DFT results

With DFT (r2SCAN), we obtain for In7NAs6 (R3m) a theoretical energy gap between occupied and unoccupied states of 0.000 eV.